crystal, case, theory, remark, Ga 1s XPS binding energy shift (initial-state approximation) referenced to the mean of all Ga sites in the defect-free film [eV], defect-induced initial-state shift in the Ga 1s binding energy of the same atom [eV]
glassy Ga₂O₃, "Ga atom (bonded to 5 O; to 4 O without the defect; 3.79 Å from the defect) at an O vacancy with one H 3.0 Å away (charge -1; as H on metal; the missing O was bonded to 3 Ga; the metals nearest to the vacant site are Ga at 1.5 Å, Ga at 1.8 Å, Ga at 2.3 Å, Ga at 3.2 Å and Ga at 3.5 Å)", r2SCAN meta-GGA, "not checked against measurements; a learned potential made the glass; metals trap two of the electrons; without the cell's charged background, about 0.2 eV higher per unit of positive charge; with the core hole its sign may differ", -0.23, -0.28
amorphous indium gallium oxide with an atomic In:Ga ratio of 1:5, "Ga atom (neighbours O at 1.82, 1.82, 1.87 and 1.87 Å; nearest metal Ga at 2.88 Å; 3.35 Å from the defect) at interstitial H (charge +1; as a hydroxyl; nearest metals Ga at 2.5 Å, Ga at 2.6 Å, In at 2.7 Å, Ga at 3.2 Å and Ga at 3.4 Å)", r2SCAN meta-GGA, "not checked against measurements; a learned potential made the glass; includes a lasting rearrangement of the glass; without the cell's charged background, about 0.2 eV higher per unit of positive charge; with the core hole its sign may differ", 0.19, 0.28
amorphous indium gallium oxide with an atomic In:Ga ratio of 1:2, "Ga atom (bonded to 5 O; 3.95 Å from the defect) at interstitial H (charge -1; as H on metal; nearest metals In at 1.8 Å, In at 2.0 Å, Ga at 2.7 Å, Ga at 2.9 Å and Ga at 3.0 Å)", r2SCAN meta-GGA, "not checked against measurements; a learned potential made the glass; usually not the lowest form at this charge; without the cell's charged background, about 0.2 eV higher per unit of positive charge; with the core hole its sign may differ", -0.43, -0.29
amorphous In-Ga oxide (In:Ga = 1:1), "Ga atom (bonded to 4 O; 3.86 Å from the defect) at an O vacancy holding one H (charge -1; as H on metal; the missing O was bonded to 3 In and 1 Ga; nearest metals Ga at 1.5 Å, In at 2.4 Å, In at 2.4 Å, In at 2.5 Å and Ga at 3.6 Å)", r2SCAN meta-GGA, "not checked against measurements; a learned potential made the glass; it may ionize in a larger cell; metals trap two of the electrons, and in HSE06 such forms are almost never as stable as charge +1; without the cell's charged background, about 0.2 eV higher per unit of positive charge; with the core hole its sign may differ", 0.43, -0.16
amorphous gallium zinc oxide with an atomic Ga:Zn ratio of 1:1, "Ga atom (bonded to 4 O; 3.52 Å from the defect) at interstitial H (charge -1; as H on metal; nearest metals Zn at 1.6 Å, Zn at 1.7 Å, Ga at 2.8 Å, Ga at 3.3 Å and Zn at 3.4 Å)", r2SCAN meta-GGA, "not checked against measurements; a learned potential made the glass; usually not the lowest form at this charge; includes a lasting rearrangement of the glass; without the cell's charged background, about 0.2 eV higher per unit of positive charge; with the core hole its sign may differ", 0.17, -0.05
amorphous gallium zinc oxide with an atomic Ga:Zn ratio of 1:2, "Ga atom (bonded to 4 O; 3.62 Å from the defect) at an O vacancy holding two H (charge 0; as two H on metals; the missing O was bonded to 1 Ga and 3 Zn; nearest metals Ga at 1.8 Å, Zn at 2.1 Å, Zn at 2.2 Å, Zn at 3.1 Å and Zn at 3.2 Å)", r2SCAN meta-GGA, not checked against measurements; a learned potential made the glass; includes a lasting rearrangement of the glass; with the core hole its sign may differ, 0.15, 0.16
amorphous Ga-Zn oxide (Ga:Zn = 5:1), "Ga atom (neighbours O at 1.81, 1.83, 1.90 and 1.98 Å; nearest metal Ga at 3.16 Å; 3.32 Å from the defect) at an O vacancy (charge +2; the missing O was bonded to 3 Ga; nearest metals Ga at 1.8 Å, Ga at 2.4 Å, Ga at 2.6 Å, Ga at 2.9 Å and Ga at 3.3 Å)", r2SCAN meta-GGA, "not checked against measurements; a learned potential made the glass; includes a lasting rearrangement of the glass; without the cell's charged background, about 0.2 eV higher per unit of positive charge; with the core hole its sign may differ", 0.40, 0.57
amorphous oxide with a metal composition of In:Ga:Zn = 1:4:1, "Ga atom (bonded to 4 O; 2.57 Å from the defect) at interstitial H (charge +1; as a hydroxyl; nearest metals Ga at 2.4 Å, Ga at 2.6 Å, In at 2.6 Å, Zn at 2.8 Å and In at 3.3 Å)", r2SCAN meta-GGA, "not checked against measurements; a learned potential made the glass; includes a lasting rearrangement of the glass; without the cell's charged background, about 0.2 eV higher per unit of positive charge; with the core hole its sign may differ", -0.54, -0.01
amorphous gallium zinc oxide with an atomic Ga:Zn ratio of 2:1, "Ga atom (bonded to 4 O; to 5 O without the defect; 2.21 Å from the defect) at an O vacancy (charge +2; the missing O was bonded to 2 Ga and 1 Zn; nearest metals Ga at 1.9 Å, Ga at 2.2 Å, Zn at 2.5 Å, Ga at 3.4 Å and Ga at 3.5 Å)", r2SCAN meta-GGA, "not checked against measurements; a learned potential made the glass; without the cell's charged background, about 0.2 eV higher per unit of positive charge; with the core hole its sign may differ", 0.55, 0.50
amorphous In-Ga-Zn oxide (In:Ga:Zn = 3:2:1), "Ga atom (bonded to 4 O; 3.29 Å from the defect) at interstitial H (charge -1; as a hydroxyl; nearest metals Ga at 2.4 Å, Ga at 2.5 Å, In at 2.6 Å, In at 2.9 Å and Ga at 3.3 Å)", r2SCAN meta-GGA, "not checked against measurements; a learned potential made the glass; metals trap two of the electrons, and in HSE06 such forms are almost never as stable as charge +1; without the cell's charged background, about 0.2 eV higher per unit of positive charge; with the core hole its sign may differ", 0.23, 0.11